| Compound | Case | Functional | Remark | Result |
|---|---|---|---|---|
| pristine TiN(100) | surface Ti atom (bonded to 5 N, and to Cl of the adsorbate; level with the adsorbate-free surface's top heavy atom; one of 3 alike) beside intact adsorbed InCl3, areal coverage of 0.86 per square nanometer | r2SCAN+rVV10 | partly dissociated, with a bond stretched by over 18% | smallest bond length d(Ti–N) 2.11 Å; maximum Ti–N bond length 2.13 Å; surface–adsorbate Ti–Cl bond length 2.45 Å |
| hydroxylated anatase TiO2(001), with 4.7 terminal OH per nm² | Ti atom (in C6H18N3O3Ti; bonded to 3 N, and to O of the surface) of the adsorbed product of the step O-Ti(NMe2)3* + O3 → O-Ti(NMe2)2(NMeCH2-OOOH)* (earlier: Ti(NMe2)4 binds at O-H and loses NMe2 as HNMe2), coverage 0.78 per nm² | r2SCAN+rVV10 | the real surface's full reconstruction is left out; the product may have lower forms | smallest bond length d(Ti–N) 1.87 Å; maximum Ti–N bond length 1.94 Å; bond length between adsorbate Ti and surface O 1.89 Å; z − z(top heavy atom of the adsorbate-free surface) 1.9 Å |